Calculated properties

We ran r2SCAN+rVV10 on sodium mercury tin fluoride (Na₂HgSn₂F₁₂) (R3̄) and found that its magnetization M is 0.00 μB/atom.
We ran DFT (r2SCAN) on the (102) surface of CsAlSb4 (Pnma) (remark: perhaps lowered by a distortion) and found that its surface formation energy is 0.46 J m⁻².